First-principles data

1. tetragonal perovskite lead(II) titanate, K atom occupying a Pb lattice site: DFT (r2SCAN) Bader charge of the K atom (defect charge -1) 0.84 e